Simulation summary

- monoclinic AlWO4 (No. 12): BLYP computed widest gap near the Fermi level 1.139 eV, computed gap between filled and empty levels 1.139 eV
- trigonal Ac2O3 (No. 164), neutral Ac vacancy (V_Ac), 30-atom cell: DSH computed widest gap near the Fermi level 3.530 eV, computed gap between filled and empty levels 1.059 eV, net spin moment of the cell 3 μB, largest spin moment on one atom 0.864 μB
- monoclinic ZnN6 (No. 5), As dopant on a Zn site (As_Zn), 1 in 4: HSE06 hybrid DFT (remark: doubtful) computed widest gap near the Fermi level 2.007 eV
- tetragonal AlP (No. 136): GAM computed widest gap near the Fermi level 2.149 eV, computed gap between filled and empty levels 2.149 eV [experimental value: AlP (F-43m): band gap 2.45 eV (300 K)]